Computed values

r2SCAN meta-GGA run on Hf5BN3 [Cm] finished: net spin moment = 0.0 Bohr magnetons per atom